Compound	Space group	System	Theory	ΔE relative to the R32 ordered structure (67% unlike pairs) [meV atom⁻¹]
rhombohedral N₃VW₂	R32	R32 ordering, 42% unlike pairs	PET-OMAD-S (machine-learned potential)	10.56